A full inhibitor layer of butyltrihydroxysilane (bound by Si(nBu)(OH)3 → SiC4H11O3* + ½ H2) on clean Ru(0001) surface (inhibitor coverage 5.1 nm⁻² (molecules), 1.57 nm² cell) was studied in r2SCAN+rVV10 (remark: this method missed its lab check on layers' densities and losses), where its mean ΔE_r per molecule equals -2.27 eV and its reaction energy of putting back the most weakly held molecule equals -2.10 eV.

The reaction aniline → C6H6N* + H* (by C-H scission) on clean W(110) surface (1.13 nm² supercell, gas pressure 10 Pa) was studied in transition-state theory on rev-vdW-DF2//r2SCAN+rVV10 (remark: this method missed its lab check on sticking probabilities; assumes that the H is carried off; with estimated vibrations), where its log10(r_net / s⁻¹) per site at 150 °C, competing reactions neglected equals 4.3, its log10(r_net / s⁻¹) per site at 250 °C, competing reactions neglected equals 4.4, its log10(r_net / s⁻¹) per site at 350 °C, competing reactions neglected equals 4.3 and its log10(r_net / s⁻¹) per site at 450 °C, competing reactions neglected equals 4.3.

Within B2GP-PLYP-D3(BJ)//ωB97X-D3(BJ), the gas-phase dissociative electron attachment e⁻ + CpH → C5H5⁻ (SMILES [C]1=CCC=C1) + H (parent molecule: cyclopentadiene) (remark: not checked against measurements) is found to have a thermodynamic threshold energy at 0 K of 3.82 eV.

A divacancy (V2) (V_{Si}–V_{Si}) in diamond cubic silicon (N↑ − N↓ equivalent to 1 μB at q = +1 and 0 μB at q = 0) was studied in DD-r2SCAN (remark: may be a broken-symmetry spin state; such values missed their lab check), where its classical (Franck-Condon) emission energy for radiative electron capture at charge +1 equals 0.92 eV, its E_abs for electron photoemission to the conduction band from q = 0 (vertical) equals 1.06 eV, its vertical emission energy for radiative hole capture at charge state 0 equals 0.09 eV and its vertical photoionisation energy for hole release from charge state +1 equals 0.23 eV.

HiPr-amd adsorbed on Ni/Si-terminated NiSi(111) (HiPr-amd: N,N'-diisopropylacetamidine) was studied in rev-vdW-DF2, where its shortest C-Si distance (adsorbate C, surface Si) equals 2.03 Å, its shortest N-Si distance (adsorbate N, surface Si) equals 1.78 Å, its length of the longest C-C bond within the adsorbed species equals 1.53 Å and its r_max(C–N), adsorbate-internal bonds equals 1.58 Å.

gas-phase RhHCl2 fragmenting into RhCl2 and atomic hydrogen was studied in r2SCAN-D4//ωB97X-D3(BJ) (remark: not checked against measurements; a ground state's spin is unsure), where its BDE at 0 K equals 2.57 eV.

a free-standing (011) slab of monoclinic (P21/c) HfO2 with 8 cation layers (ε_∥ = -3% (biaxial), no surface passivation) was studied in r2SCAN+rVV10 (remark: not checked against measurements), where its specific surface energy (mean of both faces, relative to the equally strained crystal) equals 1.99 J m-2, its total energy minus that of the strain-free bulk P21/c structure equals 612.9 meV per cation, its total energy of the uncleaved crystal at matching strain relative to that of undeformed monoclinic bulk (space group P21/c) equals 69.7 meV per cation and its magnitude of the vacuum-level offset between the two faces equals 0.00 eV.

the reaction Ni(tmeda)Cl2* + SiH3* → Ni(tmeda)Cl* + SiH3Cl* on Ni-terminated δ-Ni2Si(100) (axes b < a < c) (tmeda: tetramethylethylenediamine) was studied in rev-vdW-DF2 (remark: this method puts whole depositions too far uphill), where its reaction energy at infinite separation of the adsorbed species equals -0.82 eV.

isolated Ni atom on defective free-standing ML InSe (one V_Se, upper face) (at the top of the penetration barrier) was studied in r2SCAN+rVV10, where its height above the mid-plane of the sheet equals -1.31 Å, its net Bader charge of Ni equals 0.00 e, its Hirshfeld spin population of Ni, N↑ − N↓ equals 0.00 μ_B, its total spin moment of the cell equals 0 μ_B, its minimum Ni–In separation equals 2.42 Å and its minimum Ni–Se separation equals 2.48 Å.

Within LDA on r2SCAN+rVV10 geometries, a free-standing (11-20) film of 6 cation layers cut from α (corundum, R-3c) Al2O3 (indexed on a 4.8 × 4.8 × 13.0 Å cell, with 4 H2O taken up on each face per 36 Å² cell) (remark: the same calculation in r2SCAN+rVV10 missed its lab check) is found to have a specific surface energy (mean of both faces, relative to the crystal and free H2O at 0 K) of -1.09 J m-2 and an E_ads per H2O on the clean slab (negative if exothermic) of -1.938 eV.

An O atom (bonded to 3 Ga; 2.74 Å from the defect) at interstitial H (charge +1; as a hydroxyl; nearest metals Ga at 2.4 Å, Ga at 2.6 Å, Ga at 2.6 Å, Ga at 3.1 Å and Ga at 3.4 Å) in non-crystalline Ga2O3 was studied in r²SCAN (remark: such values missed their lab check; a learned potential made the glass; includes a lasting rearrangement of the glass), where its NQCC C_Q for ¹⁷O equals 4.84 MHz and its EFG asymmetry parameter η equals 0.82.

Within r2SCAN+rVV10, one Sb adatom on free-standing 1L 1H-MoS2 with one substitutional Re (Re_Mo) (at the top of the penetration barrier) is found to have a perpendicular distance from the mid-plane of the sheet of 0.28 Å, a net Bader charge of Sb of 0.79 e, a Hirshfeld spin population of Sb, N↑ − N↓ of 0.04 μ_B, a total spin moment of the cell of 0 μ_B, a minimum Sb–S separation of 2.36 Å and a minimum Sb–Re separation of 2.49 Å.

the first transition state in the aqueous cleavage of the Sn-O bond of Sn(CH3)(OH)2-OSn(OH)2CH3 (a cluster model of a tin-oxo resist) by HBr (3 further explicit waters, etchant at 1 mol/L, its parts already together, a path on which the metal first binds the new group; at this point: Sn-Br forms) was studied in B3LYP-D4/C-PCM, where its Sn–O distance to the leaving group equals 2.075 Å, its imaginary frequency (absolute value) equals 54 cm⁻¹, its forming Sn–Br bond distance equals 3.518 Å and its angle between the forming bond and the leaving-group bond equals 135 °.

the reaction cyclo[C(CH2CH3)CH2CH2CHCH]* → EtCpH* + H* on Al/Co-terminated CoAl(110) (EtCpH: 1-ethylcyclopentadiene) was studied in optB88-vdW//rev-vdW-DF2 (remark: the same calculation in rev-vdW-DF2 missed its lab check), where its forward activation barrier from the adsorbed reactant equals 0.55 eV.

The reaction Si3H8(g) + H* → SiH3* + Si2H6(g) (exchange with a surface group; the molecule's Si atom gives one of its own H atoms to the leaving group, and takes the surface's) at a surface Ge atom next to Ge on H-passivated Si(001)-(2×1) (2.36 nm² surface cell) was studied in transition-state theory on r2SCAN+rVV10 (remark: not checked against measurements), where its log10 k_ads→TS (k in s⁻¹) at 800 °C equals 4.4 and its log10 k_ads→TS (k in s⁻¹) at 1000 °C equals 5.8.

A Ga atom (bonded to 4 O; 3.82 Å from the defect) at an O vacancy holding one H (charge +1; as H on metal; the missing O was bonded to 1 In and 3 Zn; nearest metals Zn at 1.9 Å, Zn at 1.9 Å, Zn at 2.3 Å, In at 2.4 Å and Ga at 3.6 Å) in amorphous InGaZnO4 quenched at 270 K/ps was studied in LAK on r2SCAN geometries (remark: such values missed their lab check; a learned potential made the glass), where its quadrupole interaction constant C_Q of the ⁷¹Ga nucleus equals 13.5 MHz.